Simulation summary

| Formula | Space group | System | Theory | Remark | Result |
|---|---|---|---|---|---|
| double perovskite Cs2AgInF6 | - | -3% uniaxial strain along [001] | r2SCAN | - | hole mass (harmonic mean over directions) 2.060 m_e; energy relative to the unstrained cell 3.063 meV/atom; uniaxial stress, positive in tension -1.734 GPa |
| ordered Ga0.6Al0.4P | Imm2 | - | PBE | - | hole mass (harmonic mean over directions) 0.270 m_e |
| ordered Hf0.25Ti0.75O2 | C222 | - | LDA | doubtful | hole mass (harmonic mean over directions) 2.335 m_e |
| ordered In0.2Ga0.4Al0.4N | R3m | +3% uniaxial strain along [1-100] | PBEsol | - | hole mass (harmonic mean over directions) 0.586 m_e; energy relative to the unstrained cell 8.073 meV/atom; uniaxial stress, positive in tension 7.487 GPa |
| Sc2TaNbO8 | I-4 | - | vdW-DF2 | - | hole mass (harmonic mean over directions) 1.780 m_e |
| KLaZr2O6 | I-42m | +1.6% biaxial strain in the (001) plane | PBE | - | hole mass (harmonic mean over directions) 1.386 m_e; energy relative to the unstrained cell 5.477 meV/atom; mean in-plane stress, positive in tension 4.045 GPa |
| Mg2CdZnSe4 | P3m1 | - | PW91 | - | hole mass (harmonic mean over directions) 0.398 m_e |
| Y2In3N5 | I4/mmm | - | rSCAN | - | hole mass (harmonic mean over directions) 0.649 m_e |
| Y2O2Te | I4/mmm | +2% biaxial strain in the (001) plane, other dimensions held | r2SCAN | - | hole mass (harmonic mean over directions) 0.461 m_e; energy relative to the unstrained cell 10.92 meV/atom; mean in-plane stress, positive in tension 4.426 GPa |
| Ca2CdSnF8 | P4mm | - | PBE+D3(BJ) | - | hole mass (harmonic mean over directions) 3.206 m_e |
| ordered W0.5Mo0.5O3 | - | nanosheet, +2% uniaxial strain in its plane, at right angles to a shortest lattice vector | WC | - | hole mass (harmonic mean over directions) 1.284 m_e |
| ordered Sc0.4In0.2Al0.4N | R3m | R3m order with 12% unlike pairs | vdW-DF-cx | - | hole mass (harmonic mean over directions) 0.751 m_e |